Calculated properties

Task: estimate the LAK on r²SCAN geometries result for an O atom (bonded to 1 In, 1 Ga and 1 Zn; 2.86 Å from the defect) at interstitial H (charge -1; as H on metal; nearest metals Zn at 1.8 Å, In at 1.9 Å, Ga at 2.6 Å, Zn at 2.7 Å and Ga at 3.4 Å) in low-density amorphous structure of InGaZnO4 at 5.53 grams per cubic centimetre (remark: such values missed their lab check; a learned potential made the glass; usually not the lowest form at this charge).
Answer: electric quadrupole coupling constant C_Q of the O-17 nucleus 4.86 MHz

Task: estimate the r²SCAN with semicore states result for an O atom (bonded to 2 In, 1 Ga and 1 Zn at 1.95 to 2.33 Å) in amorphous oxide with a metal composition of In:Ga:Zn = 5:1:6 (no defects, quench #2) (remark: such values missed their lab check; a learned potential made the glass).
Answer: electric quadrupole coupling constant C_Q of the O-17 nucleus -1.04 MHz

Task: estimate the DFT-r2SCAN result for an O atom (bonded to 2 Ga and 1 Zn; 1.88 Å from the defect) at an O vacancy holding two H (charge +2; as one H on metal and a hydroxyl; the missing O was bonded to 2 Ga and 1 Zn; nearest metals Ga at 1.7 Å, Ga at 2.1 Å, Zn at 2.2 Å, Zn at 3.3 Å and Zn at 3.5 Å) in Ga-Zn-O in the amorphous phase (Ga:Zn at. ratio 1:1) (remark: such values missed their lab check; a learned potential made the glass).
Answer: electric quadrupole coupling constant C_Q of the O-17 nucleus 3.91 MHz and electric field gradient asymmetry parameter 0.39

Task: estimate the LAK on r²SCAN geometries result for an O atom (bonded to 2 In and 1 Zn; 3.52 Å from the defect) at interstitial H (charge +1; as a hydroxyl; nearest metals Zn at 2.3 Å, Ga at 2.4 Å, Zn at 2.9 Å, Zn at 3.0 Å and In at 3.0 Å) in amorphous In-Ga-Zn oxide (In:Ga:Zn = 2:1:1) (remark: such values missed their lab check; a learned potential made the glass; the structure isn't a minimum in HSE06).
Answer: electric quadrupole coupling constant C_Q of the O-17 nucleus 3.50 MHz

Task: estimate the LAK on r²SCAN geometries result for an O atom (bonded to 2 In, 1 Ga and 1 Zn at 1.85 to 2.32 Å) in amorphous oxide with a metal composition of In:Ga:Zn = 1:3:2 (no defects, quench #7) (remark: such values missed their lab check; a learned potential made the glass).
Answer: electric quadrupole coupling constant C_Q of the O-17 nucleus -2.65 MHz